Simulation summary

PET-OMAD-S (machine-learned potential) gives trigonal SnSi5C3Ge3 (#156) a ΔHf of 0.3 eV atom⁻¹.